At the RPA@PBEsol//r2SCAN+rVV10 level, the reaction H2O(g) → O(surface) + H2(g) on clean GaAs(110) surface after uptake of 13.3 O atoms/nm² (surface area of 1.35 nm² per cell) (remark: r2SCAN+rVV10 missed its lab check on metals; a rebuilt layer, which a real surface needn't reach) shows an integral reaction energy at this coverage, averaged from zero coverage of -0.05 eV.
According to r2SCAN, InAs (F-43m) at 6.25% Sb occupancy of the As site (1.1×10²¹ Sb atoms per cm³) (neutral dopants in a periodic supercell, lattice constants fixed at the undoped r2SCAN+rVV10 values, without SOC) (remark: not checked against measurements) has a conduction electron group velocity as a fraction of the undoped band's at the filling level for one electron per dopant atom, corrected for folding by the dopant superlattice of 1, a spectral weight of the unfolded conduction band at the level corresponding to one electron per dopant of 96 %, a Sb character of the conduction band at the Fermi level corresponding to one electron per dopant of 2.6 % and a percentage contribution of the replaced atom to the undoped conduction band, at the level it would fill to if each dopant gave one electron of 2.8 %.
According to HSE06 on r2SCAN+rVV10 geometries, a proton bound to N at the 180° domain wall on (21-30) in wurtzite AlN (an IDB* with a kink every 2½ cells, whose step moves those kinks, charge +1, one defect per 123 Å² of wall) (remark: not checked against measurements; a lower path may be missing; uncorrected for its images' field, which can attract the wall) has a ΔE‡ of the domain-wall step through the defect, easier direction of 0.977 eV, an E_a for the wall step through the defect, harder direction of 0.978 eV, a maximum cumulative energy rise as the domain wall passes the defect, easier direction of 2.037 eV and a largest overall uphill energy for the domain wall to get past the defect, harder of the two directions of 2.099 eV.
According to r2SCAN+rVV10, the band of the twist of SiH2 bonded to two Si (one mode per cell) at the reacting site before the step H* + H* → H2(g) (with one atom from each of two neighbouring top atoms that aren't dimerised (SiH-H and GeH-H); each site atom also has an outer H) on hydrogen-covered 2×1 silicon (001) surface (in-plane cell area of 2.4 nm²) (remark: not checked against measurements) has an infrared band strength per cell for out-of-plane polarisation of 0.0 km/mol.